First-principles data

r2SCAN+rVV10 gives one H2O molecule in a-SiOₓ (x = 1.75, Si$_{40}$O$_{70}$ model) (at one cell's bottleneck, in a ring of 10 Si and 9 O atoms, centred 2.03 Å from the nearest atom of the undisturbed glass, closest contact H to O 1.68 Å) (remark: the glass is a bond-switching model) a length of the jump through the saddle point of 5.1 Å, a maximum displacement of any glass atom between the initial and final states of the hop of 0.1 Å, a diffusion barrier of that individual hop from its less stable site, with coarser settings of 0.72 eV and a barrier height of that single hop above the lower of its two minima, at coarser numerical settings of 0.75 eV.
r2SCAN+rVV10 gives one NO molecule in amorphous SiOCN with 11% H (modelled as Si40O40N18C10H14) (at one cell's bottleneck, in a ring of 8 Si, 2 C, 1 N and 5 O atoms, centred 1.96 Å from the nearest atom of the undisturbed glass, closest contact N to H 2.33 Å) (remark: the glass is a bond-switching model; the search can miss sites where the gas takes an electron or reacts) a length of the jump through the saddle point of 4.6 Å, a maximum displacement of any glass atom between the initial and final states of the hop of 0.5 Å, a diffusion barrier of that individual hop from its less stable site, with coarser settings of 0.37 eV and a barrier height of that single hop above the lower of its two minima, at coarser numerical settings of 0.90 eV.
r2SCAN+rVV10 predicts that one HCl molecule in amorphous GeSe2 (at one cell's bottleneck, centred 1.69 Å from the nearest atom of the undisturbed glass, closest contact H to Se 2.20 Å) (remark: a learned potential made the glass; the gas only turns or shifts at the saddle; the barrier is only a lower bound for its path; a lower path may be missing; the top is approximate, as no saddle converged) has a length of the jump through the saddle point of 0.5 Å, a maximum displacement of any glass atom between the initial and final states of the hop of 1.9 Å, a diffusion barrier of that individual hop from its less stable site, with coarser settings of 0.00 eV and a barrier height of that single hop above the lower of its two minima, at coarser numerical settings of 0.62 eV.
r2SCAN+rVV10 gives one He atom in vitreous Sc$_2$O$_3$ (at one cell's bottleneck, in a ring of 4 Sc and 4 O atoms, centred 1.51 Å from the nearest atom of the undisturbed glass, closest contact He to Sc 2.15 Å) (remark: a learned potential made the glass; bonds of the glass change; a lower path may be missing) a length of the jump through the saddle point of 3.9 Å, a maximum displacement of any glass atom between the initial and final states of the hop of 1.7 Å, a diffusion barrier of that individual hop from its less stable site, with coarser settings of 0.56 eV and a barrier height of that single hop above the lower of its two minima, at coarser numerical settings of 1.60 eV.
r2SCAN+rVV10 predicts that one N2 molecule in vitreous Ga$_2$O$_3$ (at one cell's bottleneck, in a ring of 5 Ga and 5 O atoms, centred 1.68 Å from the nearest atom of the undisturbed glass, closest contact N to O 2.17 Å) (remark: a learned potential made the glass; for the intact gas, which may also react with the glass; a lower path may be missing) has a length of the jump through the saddle point of 4.9 Å, a maximum displacement of any glass atom between the initial and final states of the hop of 1.5 Å, a diffusion barrier of that individual hop from its less stable site, with coarser settings of 1.25 eV and a barrier height of that single hop above the lower of its two minima, at coarser numerical settings of 1.46 eV.
r2SCAN+rVV10 gives one Ne atom in amorphous ZrSiO4 (at one cell's bottleneck, in a ring of 5 Zr, 4 Si and 9 O atoms, centred 2.06 Å from the nearest atom of the undisturbed glass, closest contact Ne to O 2.34 Å) (remark: a learned potential made the glass) a length of the jump through the saddle point of 5.2 Å, a maximum displacement of any glass atom between the initial and final states of the hop of 0.1 Å, a diffusion barrier of that individual hop from its less stable site, with coarser settings of 0.76 eV and a barrier height of that single hop above the lower of its two minima, at coarser numerical settings of 0.79 eV.
r2SCAN+rVV10 gives one Kr atom in vitreous SnO$_2$ (at one cell's bottleneck, in a ring of 5 Sn and 5 O atoms, centred 1.56 Å from the nearest atom of the undisturbed glass, closest contact Kr to O 2.45 Å) (remark: a learned potential made the glass; bonds of the glass change; a lower path may be missing) a length of the jump through the saddle point of 3.0 Å, a maximum displacement of any glass atom between the initial and final states of the hop of 1.4 Å, a diffusion barrier of that individual hop from its less stable site, with coarser settings of 0.29 eV and a barrier height of that single hop above the lower of its two minima, at coarser numerical settings of 1.49 eV.
r2SCAN+rVV10 gives one triplet O2 molecule in amorphous GeS2 (at one cell's bottleneck, in a ring of 9 Ge and 9 S atoms, centred 2.48 Å from the nearest atom of the undisturbed glass, closest contact O to S 3.00 Å) (remark: a learned potential made the glass; the search can miss sites where the gas takes an electron or reacts; the top is approximate, as no saddle converged) a length of the jump through the saddle point of 8.0 Å, a maximum displacement of any glass atom between the initial and final states of the hop of 0.1 Å, a diffusion barrier of that individual hop from its less stable site, with coarser settings of 0.35 eV and a barrier height of that single hop above the lower of its two minima, at coarser numerical settings of 0.39 eV.
r2SCAN+rVV10 gives one H2 molecule in vitreous MgAl$_2$O$_4$ (at one cell's bottleneck, in a ring of 2 Al, 2 Mg and 4 O atoms, centred 1.86 Å from the nearest atom of the undisturbed glass, closest contact H to O 1.84 Å) (remark: a learned potential made the glass) a length of the jump through the saddle point of 3.9 Å, a maximum displacement of any glass atom between the initial and final states of the hop of 0.2 Å, a diffusion barrier of that individual hop from its less stable site, with coarser settings of 0.81 eV and a barrier height of that single hop above the lower of its two minima, at coarser numerical settings of 1.59 eV.
r2SCAN+rVV10 gives one He atom in vitreous Y$_2$O$_3$ (at one cell's bottleneck, in a ring of 3 Y and 3 O atoms, centred 1.68 Å from the nearest atom of the undisturbed glass, closest contact He to O 2.08 Å) (remark: a learned potential made the glass; bonds of the glass change) a length of the jump through the saddle point of 5.1 Å, a maximum displacement of any glass atom between the initial and final states of the hop of 0.8 Å, a diffusion barrier of that individual hop from its less stable site, with coarser settings of 1.05 eV and a barrier height of that single hop above the lower of its two minima, at coarser numerical settings of 1.29 eV.
r2SCAN+rVV10 gives one N2 molecule in amorphous Al3O3N (at one cell's bottleneck, in a ring of 5 Al, 1 N and 4 O atoms, centred 0.92 Å from the nearest atom of the undisturbed glass, closest contact N to O 2.19 Å) (remark: a learned potential made the glass; bonds of the glass change; for the intact gas, which may also react with the glass; the gas is partly an ion, which semilocal DFT favours; one of the path's saddles is unconfirmed, so the barrier may be too low) a length of the jump through the saddle point of 1.2 Å, a maximum displacement of any glass atom between the initial and final states of the hop of 0.3 Å, a diffusion barrier of that individual hop from its less stable site, with coarser settings of 0.02 eV and a barrier height of that single hop above the lower of its two minima, at coarser numerical settings of 0.34 eV.